Computed values

Crystal, Symmetry, Method, D_calc [g cm⁻³], Cohesive energy (E_coh) [eV per atom]
Cu2HfO3, P21/c, r²SCAN, 7.49, 5.87